Computed values

PBEsol predicts that FeMn3Lu2 in R-3m has a lowest optical phonon at the zone centre (negative if imaginary) of 104.0 cm⁻¹.

HSE06 predicts that AlCuNi2 in Pmmm has a lowest optical phonon at the zone centre (negative if imaginary) of 176.9 cm⁻¹.

HSE06 gives Co2ZrHfAs2 in P-4m2 a lowest optical phonon at the zone centre (negative if imaginary) of 124.3 cm⁻¹.

r²SCAN predicts that Tl4PI in R-3m (constrained to the Cs4PI lattice) has a lowest optical phonon at the zone centre (negative if imaginary) of -89.71 cm⁻¹.